Simulation summary

calcite CaCO₃ (space group #167) by PBEsol → unit cell dimension a 4.994 Å, c lattice constant 16.88 Å [measured: a = 4.989, c = 17.062 Å (calcite, 299 K, X-ray powder diffraction)]
BiSbSe2Te (space group R3m), sheet, 3 layers by HSE06 (remark: doubtful) → electron affinity 5.41 eV
TiCo₂Be(110) surface (space group #225), 5.9 Å film by PBE → density of states within about 0.2 eV of the Fermi energy 0.871 states/eV per atom
cubic SrTiO3 (space group Pm-3m), neutral Ti-on-Sr antisite, 40-atom cell by PBE → mean outward relaxation of the nearest neighbours around the defect -0.044 Å, largest displacement of a host atom 0.044 Å
AlBN2 (space group P3m1), (11-20) surface, 5.7 Å film by WC → electron affinity 2.75 eV
ReFe₃ (space group #194) by PBE (remark: doubtful: it includes the strain energy of another functional's geometry) → formation enthalpy 0.00 eV per atom
CaAl2Si2, (11-20) film, about 8 Å thick, with Li for the outermost Ca by PBEsol → density of states within about 0.2 eV of the Fermi energy 0.421 states/eV per atom
RhCuAl₄ (space group #97), Au dopant on a Rh site, 1 in 4 by PBEsol → ΔE_sub 1.46 eV